crystal, space group, case, functional, remark, result
isolated neutral F–Br diatomic system, -, "lowest electronic state found, classical scattering by the repulsive part of the potential, by centre-of-mass energy", scalar-relativistic Hartree-Fock, not checked against measurements, momentum-transfer cross section (at 100 eV) 2.63 Å²; momentum-transfer cross section (at 300 eV) 1.62 Å²; momentum-transfer cross section (at 1000 eV) 0.777 Å²; momentum-transfer cross section (at 3000 eV) 0.348 Å²
isolated neutral Cu–Zr diatomic system, -, "lowest electronic state found, relative to the separate atoms", scalar-relativistic Hartree-Fock, not checked against measurements, interaction energy (1.2 Å apart) 47.18 eV; interaction energy (1.3 Å apart) 30.64 eV; interaction energy (1.4 Å apart) 20.26 eV; interaction energy (1.5 Å apart) 13.70 eV; interaction energy (1.6 Å apart) 9.508 eV; interaction energy (1.8 Å apart) 4.891 eV
RhB, P63/mmc, r2SCAN structure, r²SCAN, -, "product ρλ of resistivity and mean free path (constant mean free path, along a) 22.7 ×10⁻¹⁶ Ω m²; product ρλ of resistivity and mean free path (constant mean free path, along c) 13.2 ×10⁻¹⁶ Ω m²; product ρλ of resistivity and mean free path (constant mean free path, from the conductivity's mean over directions) 18.3 ×10⁻¹⁶ Ω m²"
GaN, -, "nitrogen self-interstitial adjacent to a hydrogen interstitial defect, charge +1, spin 1/2, about C1 symmetry", r²SCAN on HSE06 geometries, -, net spin on all the Ga atoms 0.04 electrons; net spin on all the H atoms 0.01 electrons; net spin on all the N atoms 0.94 electrons
4H-CSi, -, "V_{Si}-mediated Se_{Si} diffusion, path: the lowest for long-range travel within one plane, charge +1", r²SCAN, a rival form or path lies close; not checked against measurements, migration volume (positive if pressure raises the barrier) 10.1 Å³
unsupported 8-cation-layer ZrO2 (112) slab cleaved from the tetragonal P42/nmc phase, -, "indexed on a 3.6 × 3.6 × 5.2 Å cell, 1×2 cell, bare", r²SCAN+rVV10, the same calculation in HSE06 missed its lab check; it may have no barrier to the lower form; only metastable; the k-mesh can miss a band edge, "ionisation energy (from the bulk band edge, face with the higher vacuum level) 7.03 eV; ionisation energy (from the bulk band edge, face with the lower vacuum level) 6.71 eV"
orthorhombic Pca2_1 HfO2 with Gd and Si on 12.5% and 6.25% of the cation sites and compensating V_O on 3.12% of the O sites, -, "stress-free, one quasi-random Hf26Gd4Si2O62 cell", r²SCAN, the polar phase is strongly distorted; functionals disagree widely, mean static permittivity (at fixed strain) 28.4; static permittivity along the long axis a (at fixed strain) 20.6; static permittivity along b (at fixed strain) 26.1; static permittivity along the polar axis c (at fixed strain) 38.6
"antipolar orthorhombic (Pbca) HfO2 with Zr on 25% of the cation sites, with the dopants filling adjacent cation planes in turn, normal to the polar phase's b axis", -, "stress-free, Hf24Zr8O64 cell", PBEsol, -, computed band gap (counting any defect levels) 4.1 eV
Ca atom dissolved interstitially in amorphous Si3N4, -, "charge 0, mean over cells", r²SCAN, not checked against measurements; a learned potential made the glass; the guest binds to a flaw of the glass in some cells; an electronic state is unsure; a lower path may be missing, barrier to migrate 10 Å from its lowest site 5.19 eV
decomposition of chemisorbed or physisorbed CHNH to surface-bound HCN and H on Ni/Si-terminated NiSi(111), -, -, RPBE//rev-vdW-DF2, -, activation barrier from the adsorbed reactant 1.28 eV
single BN sheet on a polar monolayer Al2Se3 substrate of the α-In2Se3 structure type, -, "√7×√7 on √3×√3 cells, rotated by 11°, the polar layer strained to fit, the polar layer's dipole away from BN, which lies on its sixfold side", optB86b-vdW, not checked against measurements, computed band gap 1.1 eV
rock salt AlN with B on 8.33% of the cation sites and Lu on 8.33% of the cation sites, -, "stress-free, one quasi-random Al40B4Lu4N48 cell", HSE06 on r²SCAN+rVV10 geometries, the same calculation in r2SCAN+rVV10 missed its lab check, energy relative to the wurtzite phase 319.1 meV per formula unit